When a 2D sheet of Bi2SeTe2 [R3m] (1L nanosheet) is calculated with rev-vdW-DF2 (remark: doubtful), the CBM depth below vacuum is 5.02 eV. We ran PBE on the (11-20) surface of Sc4InGa [P-6m2] (7.4 Å film) and found that its average DOS within approximately ±0.2 eV of the Fermi level is 1.355 states/eV per atom.